First-principles data

Formula & Case & Functional & Remark & Result \\
\hline
a-InGaZnO₄ cooled at a rate of 3 × 10¹² K/s & O atom (bonded to 2 In and 1 Ga; 2.82 Å from the defect) at an O vacancy holding one H (charge -1; as H on metal; the missing O was bonded to 1 Ga and 2 Zn; nearest metals Ga at 1.8 Å, Zn at 2.0 Å, Zn at 2.7 Å, Ga at 3.0 Å and Ga at 3.3 Å) & r²SCAN & not checked against measurements; a learned potential made the glass; metals trap two of the electrons, and in HSE06 such forms are almost never as stable as charge +1; includes a lasting rearrangement of the glass; without the cell's charged background, about 0.2 eV higher per unit of positive charge; with the core hole its sign may differ & O 1s binding energy shift in the initial-state approximation, relative to the O mean in the pristine film 0.02 eV; initial-state O 1s core-level binding energy shift relative to the same atom in the defect-free structure 0.03 eV \\
gas-phase dissociative ionization e⁻ + IrCp(CO)(NCMe) → IrCp(NCMe) + CO⁺ + 2 e⁻ & NCMe: acetonitrile & PBE0-D3(BJ)//ωB97X-D3(BJ) & not checked against measurements & 0 K thermochemical threshold energy 16.92 eV \\
a-In–Ga–Zn–O with cation ratio In:Ga:Zn = 1:3:6 & O atom (bonded to 1 In, 1 Ga and 1 Zn; 2.97 Å from the defect) at an O vacancy holding two H (charge 0; as two H on metals; the missing O was bonded to 1 In, 1 Ga and 2 Zn; nearest metals Ga at 1.8 Å, Zn at 1.8 Å, Zn at 2.5 Å, In at 2.9 Å and Zn at 3.5 Å) & HSE06 on r2SCAN geometries & such values missed their lab check; a learned potential made the glass; includes a lasting rearrangement of the glass & oxygen-17 quadrupolar coupling C_Q 4.42 MHz \\
alpha-quartz SiO₂ & (C_O–N_O) defect complex, defect charge of +1 & r²SCAN & - & average net Bader charge of 2 oxygen atoms at a distance of 3.1 Å from the defect centre -1.61 e; Bader effective charge of an individual O atom at a distance of 3.3 Å from the defect center -1.61 e; average net Bader charge of 2 oxygen atoms at a distance of 3.6 Å from the defect centre -1.60 e; Bader effective charge of an individual O atom at a distance of 3.9 Å from the defect center -1.61 e; Bader effective charge of an individual O atom at a distance of 4.3 Å from the defect center -1.61 e \\
gaseous Hf(NMe2) & name: (dimethylamido)hafnium & r2SCAN-D4//ωB97X-D3(BJ) & not checked against measurements & first vertical ionization energy 5.97 eV; first adiabatic ionization energy 5.88 eV \\
Al(N(CH3)2)2I adsorbed on Al-terminated θ-CuAl2(001) & - & rev-vdW-DF2 & this method missed its lab check on binding energies & ΔG_ads (harmonic approximation, 200 °C, 10 Pa) -1.21 eV; ΔG_ads (harmonic approximation, 300 °C, 10 Pa) -0.88 eV; ΔG_ads (harmonic approximation, 400 °C, 10 Pa) -0.55 eV \\
(1̄11)-oriented HfF₄ surface & ligand transfer F* + Hhfac → hfac* + HF, which hands hfac to a top Hf atom (originally bonded to 6 F), 1.78 nm² surface cell & r2SCAN+rVV10 & - & zero-point correction to the activation barrier from the adsorbed state -0.10 eV; ZPE correction to ETS (referenced to separated reactants) -0.08 eV; ZPE correction to the adsorption energy before reaction 0.02 eV; ΔZPE of reaction (separated reactants → separated products) -0.09 eV \\
NbCl₅ adsorbate on a substrate-free MoS₂ monolayer & molecular adsorbate, areal density 0.72 nm⁻² & r2SCAN+rVV10 & - & surface deformation energy 0.00 eV; E(adsorbate in adsorbed geometry) − E(relaxed free adsorbate) 0.09 eV; adsorbate-slab interaction energy, excluding deformation energies -0.55 eV; non-local van der Waals contribution to the adsorption energy -0.42 eV; ZPE change on adsorption 0.01 eV; maximum adsorbate vibrational wavenumber (harmonic approximation) 449 cm⁻¹ \\